DFT results

Within r²SCAN+rVV10, a one-layer AgAlP₂Se₆ sheet adopting the CuInP₂S₆ structure (with no polar displacement, on its own relaxed lattice) (remark: not checked against measurements; it has no polar well) is found to have an energy relative to the polar form of 0.0 meV per 10-atom cell.
a one-layer CuBiP₂S₆ sheet adopting the CuInP₂S₆ structure (with no polar displacement, on its own relaxed lattice) was studied in r2SCAN meta-GGA (remark: not checked against measurements), where its energy relative to the polar form equals 296.65 meV per 10-atom cell.